First-principles data

RuAl(110)/FE-HfO2(001) (Pca2_1)/RuAl(110) junction at zero bias (short circuit), 8 cation planes thick, CsCl-type RuAl strained to fit the film, abrupt single-domain model, polarization counted from cubic fluorite, polarized from bottom to top, with one O moved from the film's outermost layer into the electrode at the top interface, one per 79 Å², neutral cell by RPBE on r2SCAN+rVV10 geometries (remark: the same calculation in r2SCAN+rVV10 missed its lab check) → total-energy change for uptake of that oxygen atom by the electrode 2.63 eV
a shorted capacitor of polar (Pca21) ZrO2 (001) between Si-ended WSi2(001) electrodes, 8 cation planes thick, tetragonal WSi2 strained to fit the film, abrupt single-domain model, polarization counted from cubic fluorite, polarized from bottom to top, with one O moved from the film's outermost layer into the electrode at the top interface, one per 53 Å², neutral cell by PBEsol on r2SCAN+rVV10 geometries (remark: the same calculation in r2SCAN+rVV10 missed its lab check) → total-energy change for uptake of that oxygen atom by the electrode 3.67 eV
MFM capacitor at V = 0 (film: Pca21 Hf0.5Zr0.5O2 (001), both electrodes: Ru (0001)), 8 cation planes thick, ordered alloy, hcp Ru strained to fit the film, abrupt single-domain model, polarization counted from cubic fluorite, polarized from bottom to top, with one O moved from the film's outermost layer into the electrode at the bottom interface, one per 79 Å², neutral cell by r2SCAN+rVV10 (remark: this method missed its lab check; the electrode is strained by up to 5.9%) → total-energy change for uptake of that oxygen atom by the electrode 3.85 eV
a shorted capacitor of polar (Pca21) Hf0.5Zr0.5O2 (001) between Ag(111) electrodes, 8 cation planes thick, ordered alloy, fcc Ag strained to fit the film, abrupt single-domain model, polarization counted from cubic fluorite, polarized from bottom to top, with one O moved from the film's outermost layer into the electrode at the top interface, one per 79 Å², neutral cell by RPBE on r2SCAN+rVV10 geometries (remark: the same calculation in r2SCAN+rVV10 missed its lab check; includes a change in the film far from the defect) → total-energy change for uptake of that oxygen atom by the electrode 4.88 eV
a shorted capacitor of polar (Pca21) ZrO2 (001) between RhAl(110) electrodes, 8 cation planes thick, CsCl-type RhAl strained to fit the film, abrupt single-domain model, polarization counted from cubic fluorite, polarized from bottom to top, with one O moved from the film's outermost layer into the electrode at the bottom interface, one per 80 Å², neutral cell by LDA on r2SCAN+rVV10 geometries (remark: the same calculation in r2SCAN+rVV10 missed its lab check; the moved atom left the layer that it was put in) → total-energy change for uptake of that oxygen atom by the electrode 1.11 eV
ferroelectric Pca2_1 ZrO2(001) film sandwiched between O-terminated IrO2(100) electrodes under short-circuit conditions, 8 cation planes thick, rutile IrO2 strained to fit the film, single domain, polarization counted from cubic fluorite, polarized from bottom to top, with one O moved from the film's outermost layer into the electrode at the top interface, one per 80 Å², neutral cell by PBEsol with a finer k-mesh on r2SCAN+rVV10 geometries (remark: the same calculation in r2SCAN+rVV10 missed its lab check; an electrode reconstructed; the film didn't stay uniform, so its phase and any polarization are only the starting ones) → total-energy change for uptake of that oxygen atom by the electrode 5.62 eV